Within B3LYP-D4/C-PCM, intermediate 2 of the aqueous Ge(OH)₃-OGe(OH)₃ + HCl reaction (Ge-O bond breaking, cluster model of GeO₂) (3 further explicit waters, etchant at 1 mol/L, its parts already together, associative path; at this point: adduct) is found to have a germanium–oxygen separation along the bond to the leaving group of 1.980 angstrom, a length of the new Ge-Cl bond of 2.338 angstrom and an angle between the newly formed bond and the leaving-group bond of 179 degrees.
the second transition state in the aqueous cleavage of the Ge-O bond of Ge(OH)2F-OSiH3 (a cluster model of SiGe's oxide) by H2O2 (keeping its O-O bond) (3 further explicit waters, etchant at 1 mol/L, associative path; at this point: H transfer) was studied in B3LYP-D4/C-PCM, where its germanium–oxygen separation along the bond to the leaving group equals 1.928 angstrom and its imag. freq. (abs. value) equals 452 cm⁻¹.
the second transition structure along the aqueous reaction pathway for water-induced Ge–O scission in GeO₂ modeled as a Ge(OGeH₃)(OH)₂-OGeH₃ cluster (3 further explicit waters, in pure water, associative path; at this point: 2 H transfers) was studied in B3LYP-D4/C-PCM, where its germanium–oxygen separation along the bond to the leaving group equals 1.858 angstrom and its imag. freq. (abs. value) equals 651 cm⁻¹.
the intermediate in the aqueous cleavage of the Ge-O bond of Ge(OH)3-OGe(OH)3 (a cluster model of GeO2) by HO2⁻ (keeping its O-O bond) (3 further explicit waters, etchant at 1 mol/L, associative path; at this point: adduct) was studied in B3LYP-D4/C-PCM, where its germanium–oxygen separation along the bond to the leaving group equals 1.879 angstrom.
Within B3LYP-D4/C-PCM, TS3 (aqueous Ge–O cleavage by OH⁻, GeCl₃-OGeH₃ cluster model of GeO₂) (3 further explicit waters, etchant at 1 mol/L, associative path; at this point: 2 H transfers) is found to have a germanium–oxygen separation along the bond to the leaving group of 1.881 angstrom and an imag. freq. (abs. value) of 416 cm⁻¹.
Within B3LYP-D4/C-PCM, intermediate 1 in the scission of the Ge-O bond of GeO₂ (cluster model Ge(OH)₃-OGeH₃) by HF in an aqueous medium (3 further explicit waters, etchant at 1 mol/L, associative path; at this point: adduct) is found to have a germanium–oxygen separation along the bond to the leaving group of 1.868 angstrom, a length of the new Ge-F bond of 1.892 angstrom and an angle between the newly formed bond and the leaving-group bond of 179 degrees.
Within B3LYP-D4/C-PCM, GeH₃-OH in water (before any attack on the bond shown by the dash) is found to have a germanium–oxygen separation along the bond to the leaving group of 1.828 angstrom.
Within B3LYP-D4/C-PCM, the first transition state in the aqueous cleavage of the Ge-O bond of Ge(OH)3-OSiH3 (a cluster model of SiGe's oxide) by HO2⁻ (keeping its O-O bond) (3 further explicit waters, etchant at 1 mol/L, associative path; at this point: Ge-O forms) is found to have a germanium–oxygen separation along the bond to the leaving group of 1.790 angstrom, an imag. freq. (abs. value) of 80 cm⁻¹, an incipient Ge–O bond length of 2.907 angstrom and a forming bond–leaving group bond angle of 175 degrees.
Within B3LYP-D4/C-PCM, the second transition state in the aqueous cleavage of the Ge-O bond of Ge(OH)3-OSiH3 (a cluster model of SiGe's oxide) by water (3 further explicit waters, in pure water, associative path; at this point: 2 H transfers) is found to have a germanium–oxygen separation along the bond to the leaving group of 1.878 angstrom and an imag. freq. (abs. value) of 612 cm⁻¹.
the third transition state in the aqueous cleavage of the Ge-O bond of GeF3-OSiH3 (a cluster model of SiGe's oxide) by HF with H3O⁺ (3 further explicit waters, etchant at 1 mol/L, its parts already together, associative path; at this point: H transfer) was studied in B3LYP-D4/C-PCM, where its germanium–oxygen separation along the bond to the leaving group equals 1.901 angstrom and its imag. freq. (abs. value) equals 410 cm⁻¹.
Within B3LYP-D4/C-PCM, the third transition state in the aqueous cleavage of the Ge-O bond of Ge(GeH3)3-OH (a cluster model of germanium) by HF2⁻ (3 further explicit waters, etchant at 1 mol/L, associative path; at this point: Ge-O breaks and 2 H transfers) is found to have a germanium–oxygen separation along the bond to the leaving group of 2.125 angstrom and an imag. freq. (abs. value) of 674 cm⁻¹.
Within B3LYP-D4/C-PCM, the third transition state for Ge–O bond cleavage in GeCl₃-OGeH₃ (GeO₂ cluster model) by H₃PO₄ in water (3 further explicit waters, etchant at 1 mol/L, associative path; at this point: Ge-O breaks) is found to have a germanium–oxygen separation along the bond to the leaving group of 2.689 angstrom and an imag. freq. (abs. value) of 59 cm⁻¹.
Within B3LYP-D4/C-PCM, the transition state in the aqueous cleavage of the Ge-O bond of Ge(GeH3)3-OH (a cluster model of germanium) by HF (3 further explicit waters, etchant at 1 mol/L, direct path with no adduct; at this point: Ge-F forms, Ge-O breaks and 4 H transfers) is found to have a germanium–oxygen separation along the bond to the leaving group of 1.980 angstrom, an imag. freq. (abs. value) of 472 cm⁻¹, an incipient Ge–F bond length of 2.277 angstrom and a forming bond–leaving group bond angle of 170 degrees.
the third intermediate in the aqueous cleavage of the Ge-O bond of Ge(OH)2F-OSiH3 (a cluster model of SiGe's oxide) by HF2⁻ (3 further explicit waters, etchant at 1 mol/L, associative path; at this point: adduct) was studied in B3LYP-D4/C-PCM, where its germanium–oxygen separation along the bond to the leaving group equals 2.061 angstrom.
Within B3LYP-D4/C-PCM, the fourth intermediate in the aqueous cleavage of the Ge-O bond of GeF3-OSiH3 (a cluster model of SiGe's oxide) by HCl (3 further explicit waters, etchant at 1 mol/L, its parts already together, associative path; at this point: adduct) is found to have a germanium–oxygen separation along the bond to the leaving group of 2.087 angstrom, a length of the new Ge-Cl bond of 2.243 angstrom and an angle between the newly formed bond and the leaving-group bond of 175 degrees.
Within B3LYP-D4/C-PCM, TS1 (aqueous Ge–O cleavage by OH⁻, Ge(OH)₂F-OGe(OH)₃ cluster model of GeO₂) (3 further explicit waters, etchant at 1 mol/L, associative path; at this point: Ge-O forms and H transfer) is found to have a germanium–oxygen separation along the bond to the leaving group of 1.760 angstrom, an imag. freq. (abs. value) of 99 cm⁻¹, an incipient Ge–O bond length of 2.408 angstrom and a forming bond–leaving group bond angle of 85 degrees.
the second intermediate in the aqueous cleavage of the Ge-O bond of GeF3-OSiH3 (a cluster model of SiGe's oxide) by water (3 further explicit waters, in pure water, associative path; at this point: adduct) was studied in B3LYP-D4/C-PCM, where its germanium–oxygen separation along the bond to the leaving group equals 1.810 angstrom.
the third intermediate in the aqueous cleavage of the Ge-O bond of Ge(OH)F2-OGe(OH)3 (a cluster model of GeO2) by HF (3 further explicit waters, etchant at 1 mol/L, associative path; at this point: adduct) was studied in B3LYP-D4/C-PCM, where its germanium–oxygen separation along the bond to the leaving group equals 2.012 angstrom.
the second intermediate in the aqueous cleavage of the Ge-O bond of Ge(OH)3-OSi(OH)3 (a cluster model of SiGe's oxide) by HF with H3O⁺ (3 further explicit waters, etchant at 1 mol/L, its parts already together, associative path; at this point: adduct) was studied in B3LYP-D4/C-PCM, where its germanium–oxygen separation along the bond to the leaving group equals 2.054 angstrom, its length of the new Ge-F bond equals 1.815 angstrom and its angle between the newly formed bond and the leaving-group bond equals 178 degrees.
the first intermediate in the aqueous cleavage of the Ge-O bond of Ge(OH)3-OGeH3 (a cluster model of GeO2) by H3PO4 (3 further explicit waters, etchant at 1 mol/L, associative path; at this point: adduct) was studied in B3LYP-D4/C-PCM, where its germanium–oxygen separation along the bond to the leaving group equals 1.805 angstrom.
the third transition state in the aqueous cleavage of the Ge-O bond of Ge(OH)3-OSi(OH)3 (a cluster model of SiGe's oxide) by H3PO4 (3 further explicit waters, etchant at 1 mol/L, associative path; at this point: Ge-O breaks) was studied in B3LYP-D4/C-PCM, where its germanium–oxygen separation along the bond to the leaving group equals 2.437 angstrom and its imag. freq. (abs. value) equals 75 cm⁻¹.
the second transition state in the aqueous cleavage of the Ge-O bond of Ge(OH)3-OSi(OH)3 (a cluster model of SiGe's oxide) by H2O2 (keeping its O-O bond) (3 further explicit waters, etchant at 1 mol/L, associative path; at this point: H transfer) was studied in B3LYP-D4/C-PCM, where its germanium–oxygen separation along the bond to the leaving group equals 1.979 angstrom and its imag. freq. (abs. value) equals 443 cm⁻¹.
Within B3LYP-D4/C-PCM, the first transition state in the aqueous cleavage of the Ge-O bond of GeH3-OH by HF with H3O⁺ (3 further explicit waters, etchant at 1 mol/L, its parts already together, associative path; at this point: Ge-F forms and H transfer) is found to have a germanium–oxygen separation along the bond to the leaving group of 2.018 angstrom, an imag. freq. (abs. value) of 150 cm⁻¹, an incipient Ge–F bond length of 2.235 angstrom and a forming bond–leaving group bond angle of 175 degrees.
the fifth intermediate in the aqueous cleavage of the Ge-O bond of GeF3-OGe(OH)3 (a cluster model of GeO2) by H2O2 (keeping its O-O bond) (3 further explicit waters, etchant at 1 mol/L, associative path; at this point: adduct) was studied in B3LYP-D4/C-PCM, where its germanium–oxygen separation along the bond to the leaving group equals 2.097 angstrom.
gaseous GeOBr⁺ (singlet, rearranged, cation of: bromooxogermanium) was studied in ωB97X-D3(BJ), where its interatomic distance d(Ge-O) equals 1.762 angstrom, its interatomic distance d(Ge-Br) equals 2.553 angstrom and its Br–Ge–O interatomic angle equals 47 degrees.
gaseous GeOF (name: fluorooxogermanium) was studied in ωB97X-D3(BJ), where its interatomic distance d(Ge-O) equals 1.677 angstrom, its interatomic distance d(Ge-F) equals 1.743 angstrom and its F–Ge–O interatomic angle equals 116 degrees.
the fourth transition state in the aqueous cleavage of the Ge-O bond of GeCl3-OGeH3 (a cluster model of GeO2) by HF with H3O⁺ (3 further explicit waters, etchant at 1 mol/L, its parts already together, associative path; at this point: Ge-O breaks and H transfer) was studied in B3LYP-D4/C-PCM, where its germanium–oxygen separation along the bond to the leaving group equals 2.904 angstrom and its imag. freq. (abs. value) equals 298 cm⁻¹.